DFT results

| compound | case | functional | net unpaired spin inside the atomic Voronoi polyhedron [electrons] |
|---|---|---|---|
| monoclinic HfO2 | Nb substitutional on Hf paired with a Sc substitutional on Hf, charge +1, spin 1/2, about C1 symmetry, nucleus: Hf with 7 O at 2.05 to 2.23 Å, 2.23 Å from the atom with the most spin | DD-PBE0 on HSE06 geometries | -0.012 |
| 3C-CSi | vanadium substitutional on Si, 3C polytype, charge 0, spin 1/2, about D2d symmetry, nucleus: Si with 4 C at 1.88 to 1.89 Å, 3.09 Å from the atom with the most spin, mean of 4 alike | r2SCAN on HSE06 geometries | 0.000 |